## BaIn (P-1)
HSE results
ΔEf: -0.5 eV per atom

## tetragonal ClH4InNa2O4 (P4/nmm)
MACE-MPA-0+D3(BJ) (machine-learned potential) results
ΔEf: -1.5 eV per atom

## Au2HgSiS2Se2 (Fmm2)
r²SCAN results
ΔEf: -0.2 eV per atom

## triclinic CdGa2S2Se2 (P1)
r²SCAN results
ΔEf: -0.8 eV per atom

## tetragonal AlCSc2Y (P4/mmm)
r²SCAN-L results
ΔEf: -0.6 eV per atom

## trigonal Pd12TiZr3 (P-3m1)
HSE results
ΔEf: -0.9 eV per atom

## trigonal Nb2S3Se3W (P3m1)
r²SCAN+D3(BJ) results
ΔEf: -0.9 eV per atom

## tetragonal AgAl2FeRh4 (P4/mmm)
GGA-PBEsol results
ΔEf: -0.5 eV per atom